formula & symmetry & theory & remark & result \\
\hline
Hf3Ru2Ta & #123 & r2SCAN & metallic, and in good metals electrons carry most of the heat & B/G ratio 1.97; longitudinal speed of sound 4.62 km s⁻¹; transverse acoustic velocity 2.54 km s⁻¹; average sound speed v_avg 2.84 km s⁻¹; Debye temperature TD 323 K; theoretical minimum κL 0.79 W/(m K) \\
As4GeRh10 & #166 & r2SCAN & - & calculated band gap 0.0 eV \\
In2TeCl & Pmmn & r²SCAN+rVV10 & - & width of the photon-energy range with hyperbolic dispersion 0.69 eV; avg. Im ε_inter for λ from 800 to 2500 nm 2.0 \\
AuCa6Pt2 & #71 & r2SCAN & metallic, and in good metals electrons carry most of the heat & B/G ratio 2.71; longitudinal speed of sound 3.51 km s⁻¹; transverse acoustic velocity 1.75 km s⁻¹; average sound speed v_avg 1.96 km s⁻¹; Debye temperature TD 190 K; theoretical minimum κL 0.41 W/(m K) \\
HfMoPdZr & #216 & r2SCAN & - & ε1 at 633 nm -5.8; ε″(633 nm) 21 \\
Te4Ti2V & #8 & r2SCAN & - & maximum integrated spin magnetization within an atomic sphere 2.33 μB \\
AgLi2O4P & #121 & r²SCAN shifted to the HSE06 gap & - & static index of refraction (electronic only) 1.70; ε_inf 2.90; n at 589 nm 1.72; long-wavelength Δn 0.007; refractive-index anisotropy at 589 nm 0.008; Abbe number 57 \\
ILi3Ni3O8 & #166 & r²SCAN+U & - & number of 3d electrons per nickel atom in filled states 8.2; occupied Ni 3d band centre relative to the VBM -3.10 eV; number of 5p electrons per iodine atom in filled states 1.4; occupied I 5p band centre relative to the VBM -7.91 eV; number of 2p electrons per oxygen atom in filled states 5.1; occupied O 2p band centre relative to the VBM -3.70 eV \\
La2Rh2Zn & #15 & r2SCAN & - & second-order elastic constant C11 113 GPa; second-order elastic constant C12 62.1 GPa; second-order elastic constant C13 71.1 GPa; second-order elastic constant C22 117 GPa; second-order elastic constant C23 82.5 GPa; second-order elastic constant C33 121 GPa \\
Au2MgPd & #119 & r2SCAN & - & density of states at the Fermi level with spin-orbit coupling 0.24 per eV per atom \\
P2PbRb4S8 & #72 & r²SCAN+rVV10 & - & number of 3p electrons per sulfur atom in filled states 4.8; occupied S 3p band centre relative to the VBM -1.84 eV \\
CaBi2S4 & Pnma & r²SCAN shifted to the HSE06 gap + SOC & - & static index of refraction (electronic only) 3.17; ε_inf 10.1; n at 589 nm 3.75; long-wavelength Δn 0.051; refractive-index anisotropy at 589 nm 0.198; lowest photon energy with direct absorption coefficient α_dir ≥ 1 μm⁻¹ 1.69 eV \\